DFT results

CsAgZrTe₃ (131) in Cmcm, No. 63 by r2SCAN+rVV10 -> surface energy 0.4 J/m²
AgAlSnTe₄ in I-4, No. 82 by HSE06+D3 -> formation energy -0.3 eV per atom
Mo₂Al (01-11) in P-3m1, No. 164 by RPBE -> adsorption energy of NH by RPBE -0.52 eV, adsorption energy of NH2 by RPBE -0.62 eV, adsorption energy of NH less that of NH2 by RPBE 0.10 eV
Pb₃ZrTi₂O₉ in Pmm2, No. 25 by r2SCAN -> density 7.75 g/cm³, energy above competing phases 23 meV/atom, cohesive energy 5.86 eV/atom
Sr3InO in Pm-3m, (210) surface by r2SCAN -> work function 2.6 eV
Pb₂CdO₂Cl₂ in C2/m, No. 12 by r2SCAN+rVV10 -> shear modulus 16 GPa, Young's modulus 42 GPa
SmIrIn2 in Cmcm by r2SCAN+rVV10 -> density 10.79 g/cm³, energy above competing phases -6 meV/atom, states at Fermi level 0.58 per eV per atom
Al₂GeSe in I-42d, No. 122 by r2SCAN -> density 3.61 g/cm³, energy above competing phases 13 meV/atom, cohesive energy 3.84 eV/atom
HfO2 in Pca21, interstitial H by r2SCAN, against HSE06's band edges -> defect's donor level, below the conduction-band bottom 2.18 eV, defect's acceptor level, above the valence-band top 3.90 eV, defect's deepest level, from the nearer band edge 2.18 eV, formation energy of interstitial H⁺ at the valence-band top, from H2 gas -1.76 eV
Fe₅Al₃B₂ (100) in P4/mbm, No. 127 by r2SCAN -> surface energy 2.0 J/m²
Cu₂Ag₃Al in P-62m, No. 189 by r2SCAN -> formation energy 0.0 eV per atom
AlRu2O6 in P321, (10-10) surface by BEEF-vdW, on RPBE's structures -> adsorption energy of H by BEEF-vdW -1.29 eV, adsorption energy of S by BEEF-vdW -0.15 eV, adsorption energy of H less that of S by BEEF-vdW -1.14 eV
LiGaSe₂ in Pna2₁, No. 33, neutral Ga-site vacancy (V_Ga) by r2SCAN+rVV10 -> change of the net moment by a vacancy 1 μB
Fe₁₁Pt₅ (201) in P4/mmm, No. 123 by r2SCAN -> surface energy 2.1 J/m²
HgCd₂Te₃ in Cc, No. 9 by r2SCAN -> electronic permittivity by r2SCAN 9.22
Zn₂NI in Pnma, No. 62 by HSE06 -> calculated band gap 3.0 eV